First-principles data

PbSnSSe (space group R3m) by PBEsol -> lattice parameter a 4.182 Å, unit-cell edge length c 20.48 Å, crystal density 7.016 g/cm3, average nearest-neighbor distance ⟨dNN⟩ 2.921 Å
Cd2SSe (space group P3m1), -3% biaxial strain in the (0001) plane by PBEsol -> lattice parameter a 4.078 Å, unit-cell edge length c 7.055 Å, crystal density 5.489 g/cm3, average nearest-neighbor distance ⟨dNN⟩ 2.524 Å, shortest center-to-vertex distance in the Cd coordination polyhedron 2.500 Å, maximum distance from Cd to its first-shell neighbors 2.614 Å
Pb2TiSnO6 (space group Pmm2, orthorhombic) by LDA -> lattice parameter a 3.954 Å, b-axis length 7.861 Å, unit-cell edge length c 4.077 Å, crystal density 8.871 g/cm3, average nearest-neighbor distance ⟨dNN⟩ 2.029 Å
PdNiGe2 (space group Pmn21), +2% uniaxial strain along [001] by PBEsol -> lattice parameter a 3.478 Å, b-axis length 5.522 Å, unit-cell edge length c 6.099 Å, crystal density 8.799 g/cm3, average nearest-neighbor distance ⟨dNN⟩ 2.412 Å, shortest center-to-vertex distance in the Pd coordination polyhedron 2.401 Å
Sc2TaVAl2As2 (space group Pm), at 6 GPa by PBEsol -> lattice parameter a 5.150 Å, b-axis length 3.717 Å, unit-cell edge length c 6.662 Å, crystal density 6.845 g/cm3, average nearest-neighbor distance ⟨dNN⟩ 2.547 Å, shortest center-to-vertex distance in the V coordination polyhedron 2.576 Å
AgCuO (space group Cmcm), -1.5% biaxial strain in the (100) plane by PBEsol -> lattice parameter a 4.701 Å, b-axis length 5.778 Å, unit-cell edge length c 5.764 Å, crystal density 7.952 g/cm3, average nearest-neighbor distance ⟨dNN⟩ 1.989 Å, shortest center-to-vertex distance in the O coordination polyhedron 1.820 Å
ordered In0.25Al0.75N (space group P3m1, trigonal), -1.2% uniaxial strain parallel to [0001] by PBEsol -> lattice parameter a 3.217 Å, unit-cell edge length c 10.34 Å, crystal density 4.515 g/cm3, average nearest-neighbor distance ⟨dNN⟩ 1.907 Å, shortest center-to-vertex distance in the Al coordination polyhedron 1.866 Å, maximum distance from Al to its first-shell neighbors 1.937 Å
GaAl2AsSb2 (space group Imm2, orthorhombic), P = 6 GPa by PBEsol -> lattice parameter a 4.123 Å, b-axis length 12.36 Å, unit-cell edge length c 5.818 Å, crystal density 4.952 g/cm3, average nearest-neighbor distance ⟨dNN⟩ 2.460 Å, shortest center-to-vertex distance in the As coordination polyhedron 2.396 Å
Si3C (space group P3m1, trigonal) by PBEsol -> lattice parameter a 3.376 Å, unit-cell edge length c 17.67 Å, crystal density 2.748 g/cm3, average nearest-neighbor distance ⟨dNN⟩ 2.019 Å, shortest center-to-vertex distance in the Si coordination polyhedron 1.903 Å, maximum distance from Si to its first-shell neighbors 2.342 Å
tetragonal lead titanate (space group P4mm, tetragonal), (001) in-plane biaxial strain of +0.8% by PBEsol -> lattice parameter a 3.906 Å, unit-cell edge length c 4.109 Å, crystal density 8.029 g/cm3, average nearest-neighbor distance ⟨dNN⟩ 2.008 Å, shortest center-to-vertex distance in the Pb coordination polyhedron 2.521 Å, maximum distance from Pb to its first-shell neighbors 2.795 Å; vs experimental value: unstrained PbTiO3 (P4mm): density = 7.9 g/cm³ (single crystal); unstrained PbTiO3 (tetragonal, P4mm): a = 3.904, c = 4.151 Å
H2CdGeO4 (space group Pm, monoclinic), (001) in-plane biaxial strain of -1% by PBEsol -> lattice parameter a 4.529 Å, b-axis length 3.010 Å, unit-cell edge length c 5.179 Å, crystal density 5.909 g/cm3, average nearest-neighbor distance ⟨dNN⟩ 1.397 Å, shortest center-to-vertex distance in the H coordination polyhedron 1.072 Å
rhombohedral tungsten disulfide, P = 1.5 GPa by PBE+D3(BJ) -> lattice parameter a 3.146 Å, unit-cell edge length c 17.76 Å, crystal density 8.115 g/cm3, average nearest-neighbor distance ⟨dNN⟩ 2.403 Å, shortest center-to-vertex distance in the S coordination polyhedron 2.402 Å, maximum distance from S to its first-shell neighbors 2.403 Å; vs experimental value: WS2 (3R, R3m) at ambient pressure: a = 3.16, c = 18.45 Å, density = 7.73 g/cm³
Sn2Ge5Si (space group I-42m), +2% biaxial strain in the (001) plane by PBEsol -> lattice parameter a 5.968 Å, unit-cell edge length c 11.58 Å, crystal density 5.064 g/cm3, average nearest-neighbor distance ⟨dNN⟩ 2.511 Å, shortest center-to-vertex distance in the Si coordination polyhedron 2.461 Å, maximum distance from Si to its first-shell neighbors 2.462 Å
ordered Al0.75In0.25P (space group P-43m, cubic) by PBEsol -> lattice parameter a 5.567 Å, crystal density 3.076 g/cm3, average nearest-neighbor distance ⟨dNN⟩ 2.395 Å, shortest center-to-vertex distance in the Al coordination polyhedron 2.378 Å, maximum distance from Al to its first-shell neighbors 2.378 Å
VCrSe2 (space group C2/m, monoclinic) by PBE -> lattice parameter a 6.237 Å, b-axis length 3.866 Å, unit-cell edge length c 6.005 Å, crystal density 5.987 g/cm3, average nearest-neighbor distance ⟨dNN⟩ 2.576 Å, β angle of the conventional unit cell 91.77 degrees
Ca2RuO4 (dicalcium ruthenate) (space group Cmce, orthorhombic), -0.75% uniaxial strain parallel to [010] by PBEsol -> lattice parameter a 12.46 Å, b-axis length 5.196 Å, unit-cell edge length c 5.261 Å, crystal density 4.781 g/cm3, average nearest-neighbor distance ⟨dNN⟩ 2.053 Å, shortest center-to-vertex distance in the O coordination polyhedron 1.913 Å